Simulation summary

Compound & Symmetry & Functional & Result \\
\hline
O1 Sn2 Zr6 & P4/mnc & DFT-r2SCAN & mean Bader effective charge Q_B of Zr 0.79 e; mean Bader effective charge Q_B of Sn -1.62 e; mean Bader effective charge Q_B of O -1.52 e \\
Mg2Co3Sn & P63/mmc & DFT-r2SCAN & magnetic moment on the magnesium atom -0.07 μ_B; magnetic moment on the cobalt atom 1.72 μ_B \\
Ag3 Al5 Ba1 & Cmcm & DFT-r2SCAN & single-crystal elastic constant C11 112 GPa; single-crystal elastic constant C12 53.5 GPa; single-crystal elastic constant C13 41.7 GPa; single-crystal elastic constant C22 132 GPa; single-crystal elastic constant C23 50.9 GPa; single-crystal elastic constant C33 112 GPa \\
Ag2 Ba3 Pd4 & C2/m & DFT-r2SCAN & Re ε_r at 633 nm wavelength 3.1; ε_2 at 633 nm 12 \\
B4 O8 Te1 & C2/c & DFT-r2SCAN & energy above the ground-state hull 11 meV atom⁻¹; cohesive energy 6.02 eV/atom; ρ 4.41 g/cm^3; formation energy per atom including spin-orbit coupling -2.184 eV/atom \\
Ag1 As1 O6 Pt1 & P-31c & DFT-HSE06 & calculated minimum direct band gap 0.59 eV \\
Hf3Zr2Ni2 & C2/m & DFT-r2SCAN & Hf–Ni nearest-neighbor distance 2.56 angstrom; Zr–Ni nearest-neighbor distance 2.72 angstrom \\
Ag3 F10 Fr4 & I4/mmm & DFT-r2SCAN & net spin moment μ_S from a spin-orbit calculation 1.24 μB per formula unit \\
Ga1 Mg3 Zn1 & C2/m & DFT-r2SCAN & Zn 3d partial density of states at the Fermi level per eV per Zn atom 0.004; Ga 4s partial density of states at the Fermi level per eV per Ga atom 0.073; Ga 4p partial density of states at the Fermi level per eV per Ga atom 0.47 \\
N1 S2 Sc6 & P21/c & DFT-r2SCAN & N-site V_zz 1.10 ×10²¹ V/m²; nitrogen electric field gradient (EFG) asymmetry parameter 0.28; N quadrupolar coupling constant C_Q (absolute value) 0.545 MHz; frequency of the uppermost N NQR line 0.447 MHz; S-site V_zz 1.68 ×10²¹ V/m²; sulfur electric field gradient (EFG) asymmetry parameter 0.60 \\
F6 Sn2 Sr1 & C2/c & DFT-r2SCAN & m_h at 16° to the (001) plane normal 1.6 mₑ; effective hole mass along a direction 16° from the a axis 3.5 mₑ; hole eff. mass (b direction) 8.8 mₑ \\
Cu5 Ga4 & P-1 & DFT-r2SCAN & reflectance (λ = 450 nm) 70 %; reflectance (λ = 550 nm) 74 %; reflectance (λ = 633 nm) 76 %; reflectance (λ = 650 nm) 77 % \\
C5H11F3N2 & P-1 & r2SCAN+rVV10 & bulk modulus B 15 GPa \\
Ni2 Pt7 & P-31m & DFT-r2SCAN & calculated bandgap energy 0.00 eV \\
Sc3TiGa4 & Pmma & DFT-r2SCAN & number of 4p electrons per gallium atom in filled states 2.4; E_F-referenced center of mass of the occupied Ga 4p partial DOS -2.88 eV \\
Ag5 F2 Se1 & Cm & DFT-r2SCAN & Se-site V_zz 11.2 ×10²¹ V/m²; selenium electric field gradient (EFG) asymmetry parameter 0.21; F-site V_zz 3.65 ×10²¹ V/m²; fluorine electric field gradient (EFG) asymmetry parameter 0.65 \\